Crystal & Symmetry & Functional & Remark & Excess enthalpy over a mechanical mixture of F$\bar{4}$3m NbFeNiGa and F$\bar{4}$3m NbFeNiIn [meV atom⁻¹] \\
\hline
Nb3Fe3Ni3InGa2 & Imm2 & DFT-LDA & doubtful: it includes the strain energy of another functional's geometry & 5.350 \\